Computed values

Sc2Si3 (space group Fdd2); r2SCAN; ε2 at 3 eV excluding the intraband (Drude) term 17; ε2 at 5 eV excluding the intraband (Drude) term 12